DFT results

| crystal | space group | case | theory | result |
|---|---|---|---|---|
| Fe₃Mn₂ | C2/c, monoclinic | (11-3) face | DFT-r2SCAN | surface energy σ 1.85 J/m^2 |
| CdBe4Te5 | I-4 | - | HSEsol | cell volume per atom 23.9 Å^3/atom |
| Ho₂Ir₃Nd₂ | R-3m, rhombohedral | (0001) face | DFT-r2SCAN | WF 2.20 eV |
| AgCu₇ | Fm-3m, cubic | - | DFT-r2SCAN | electrical resistivity due to phonon scattering at room temperature in the direction of highest conductivity (r²SCAN plus any spin-orbit coupling correction) 2.19 μΩ cm |